Within RPBE, AlN [P6₃mc, hexagonal] (B4 structure, fully relaxed (pure) shear in the (112̄2)[1̄1̄23] system) is found to have a true shear stress (at 1.4% shear strain) of 1.78 GPa, a true shear stress (at 3.5% shear strain) of 4.42 GPa, a true shear stress (at 7% shear strain) of 8.64 GPa, a true shear stress (at 10.5% shear strain) of 12.4 GPa, a true shear stress (at 14% shear strain) of 15.5 GPa and a true shear stress (at 17.5% shear strain) of 17.9 GPa.